compound, space group, system, method, remark, result
Ca5Cu2Cd, No. 140, DFT-r2SCAN optimised crystal structure, LAK, -, average Fermi velocity 4.68 ×10⁵ m/s
Rh(111): cyclo[C(CHCH)CHCHCHCH]* → cyclo[C(CHC)CHCHCHCH]* + H*, -, -, harmonic transition-state theory on optB88-vdW//rev-vdW-DF2, the same calculation in rev-vdW-DF2 missed its lab check on barriers, "log10 k_fwd (s⁻¹) at 200 °C 7.8; log10 k_fwd (s⁻¹) at 300 °C 8.8; log10 k_fwd (s⁻¹) at 400 °C 9.4; log10 of the reverse rate constant in s⁻¹ at 300 °C, per site at unit coverages 8.2"
2×1-reconstructed Si(100) with both atoms of each dimer terminated by one H apiece, -, "Mo(CO)6 adsorbed, 1.18 nm² of surface per supercell", r2SCAN+rVV10, -, "change in the surface-normal dipole moment per cell on adsorption, positive if its positive end is on the vacuum side 0.01 e Å; ΔE_ZPE of adsorption 0.01 eV; molar entropy of adsorption (harmonic) at 250 °C and 1 bar -167 J/(mol K)"
B1-phase Al0.67Sc0.33N with Ca occupying 2.08% and Hf occupying 2.08% of cation sites, -, "fully relaxed, single Al30Sc16HfCaN48 SQS", HSE06 on r2SCAN+rVV10 geometries, this method missed its lab check, calculated VBM–CBM gap (counting any defect levels) 2.30 eV
"La,Ce-codoped t-HfO2 (P42/nmc) with 6.25% La and 3.12% Ce on the cation sublattice and 1.56% of O sites vacant for charge compensation", -, "fully relaxed, single Hf29La2CeO63 SQS", LDA, "not checked against measurements; the tetragonal cell is distorted, and is tetragonal only on average", "pseudocubic lattice parameter, shortest axis 5.066 Å; pseudocubic lattice parameter b_pc, with a_pc ≤ b_pc ≤ c_pc 5.080 Å; longest pseudocubic lattice parameter 5.106 Å"
Pca2₁ HfO2 with 18.8% Sn on the cation sites, -, "stress-free, one Hf26Sn6O64 SQS, monodomain, 1 = long axis, 3 = polarization direction with fluorite as the nonpolar reference", r2SCAN+rVV10, not checked against measurements, "effective piezoelectric coefficient d33,f of a clamped film along c -6.62 pm/V"
4H-silicon carbide, -, "Sr on the Si site (Sr_Si), 4H polytype, quasicubic silicon site, -2 charge state, defect density 1 × 10²⁰ cm⁻³, without phonon-electron scattering", r2SCAN + T-matrix and Boltzmann transport, this method missed its lab check on dopants that give free carriers; the defect's scattering is probably a little low, average inverse relaxation time for phonon-defect scattering at 2 THz (force-constant change ΔK only) 0.87 ns⁻¹; average inverse relaxation time for phonon-defect scattering at 3 THz (force-constant change ΔK only) 6.5 ns⁻¹; average inverse relaxation time for phonon-defect scattering at 4 THz (force-constant change ΔK only) 70 ns⁻¹; average inverse relaxation time for phonon-defect scattering at 6 THz (force-constant change ΔK only) 170 ns⁻¹; average inverse relaxation time for phonon-defect scattering at 8 THz (force-constant change ΔK only) 140 ns⁻¹; average inverse relaxation time for phonon-defect scattering at 12 THz (force-constant change ΔK only) 82 ns⁻¹
the gas-phase reaction BiMe3 + H2O → BiMe2(OH) + CH4, -, -, CCSD(T)//PBE0-D3(BJ), not checked against measurements; the barrier from the reactants' complex may be much higher, "enthalpy of activation at 298 K (one step, relative to separated reactants) 162.6 kJ mol⁻¹"
atomic O on the Si-terminated C54-TiSi2(111) surface, -, "axes a < b < c, the most weakly bound atom of an adsorbed layer of 10.3 O atoms/nm² (7 per cell), with the others left on the surface, most stable site", rev-vdW-DF2, "the clean surface is partly reconstructed; metastable, as a structure with one of the layer's atoms under the surface lies lower", "vibrational wavenumber of O in the frozen host (lowest of its three modes) 205 cm^-1; second lowest of the three O normal-mode frequencies in a rigid host 393 cm^-1; O vibrational frequency (highest of three modes, frozen lattice) 759 cm^-1"
alpha-alumina, No. 167, "As on the Al site (As_Al), charge -3, spin 1/2, about C1 symmetry, nucleus: As with 2 O at 1.99 to 2.01 Å, part of the defect and with the most spin", HSE06, "this charge is never the stable one; the sign means little, as η is near 1", ⁷⁵As nuclear quadrupole coupling constant -447 MHz; η_Q 0.99
gas-phase reaction HfCpCl3 + Si(OH)(NH2)3 → Hf(OSi(NH2)3)Cl3 + CpH, -, second reactant: a molecular model of a silanol on nitride; surface modeled: silicon nitride, CCSD(T)//ωB97X-D3(BJ), "not checked against measurements; the new group bends back onto the metal, which a surface may not allow", enthalpy of reaction at 298 K -28.0 kJ mol⁻¹
H interstitial in amorphous In-Ga-Zn-O (In:Ga:Zn = 2:1:3), -, "162-atom supercell, sample 3", r2SCAN, a learned potential made the glass; not checked against measurements, "site-averaged energy over all O sites above the lowest-energy form found, q = +1 0.73 eV; standard deviation of the energy over all O sites, charge +1 0.31 eV"
"substrate-free Hf0.5Zr0.5O2 film 12 cation layers thick, cut parallel to the (100) plane of the monoclinic P21/c crystal", -, "Hf planes alternating with Zr planes, no capping or adsorbates", one-shot HSE06 on r2SCAN+rVV10 orbitals and geometries, not checked against measurements; the k-mesh can miss a band edge, mean ionization potential (IP) of the top and bottom surfaces 8.26 eV; average electron affinity (EA) of the top and bottom surfaces 3.10 eV; calculated VBM–CBM gap (counting any surface states) 5.17 eV
gas-phase ion-pair formation e⁻ + Hf(NMe2)3(OH) → Hf(NMe2)2(OH)⁺ + NMe2⁻ + e⁻, -, -, B2GP-PLYP-D3(BJ)//ωB97X-D3(BJ), not checked against measurements, 0 K thermochemical threshold energy 9.22 eV
aqueous Si-Ge scission with NH2O⁻ as the etching species (Si(GeH3)(OH)2-GeH3 cluster for SiGe), -, "extra explicit waters: 3, etchant: 1 M, mechanism: associative", ωB97M-V/C-PCM//B3LYP-D4, this method missed its lab check, "reactant-complex free energy at 25 °C, referenced to the free reactants -38.1 kJ mol⁻¹; ΔG‡(TS1) vs. separated reactants (Si–O formation + H transfer, 25 °C) 7.5 kJ mol⁻¹; ΔG for forming the first intermediate, an adduct, from the separate reactants at 25 °C -25.5 kJ mol⁻¹; G_rel(TS2) at 25 °C (Si–Ge bond rupture, isolated reactants = 0) -24.6 kJ mol⁻¹; Gibbs free energy of the second intermediate (bond cleaved, new group on the central atom) relative to the separated reactants at 25 °C -56.7 kJ mol⁻¹; TS3 free energy referenced to the free reactants (H transfer, 25 °C) -42.2 kJ mol⁻¹"
reaction H2* + O* → OH* + H* on Mo/Si-terminated tetragonal MoSi2(110), -, -, harmonic transition-state theory on r2SCAN+rVV10//rev-vdW-DF2, the same calculation in rev-vdW-DF2 missed its lab check on barriers, "log10 k_fwd (s⁻¹ per site, unit coverages) at 200 °C 1.1; log10 k_fwd (s⁻¹ per site, unit coverages) at 300 °C 3.0; log10 k_fwd (s⁻¹ per site, unit coverages) at 400 °C 4.4; log10 of the reverse rate constant in s⁻¹ at 300 °C, per site at unit coverages 8.7"